Simulation summary

| compound | method | density of states within about 0.2 eV of the Fermi level [states/eV per atom] | mean Fermi velocity [10⁵ m/s] |
|---|---|---|---|
| full-Heusler SnNi2Ti | r²SCAN+rVV10 | 0.608 | 3.374 |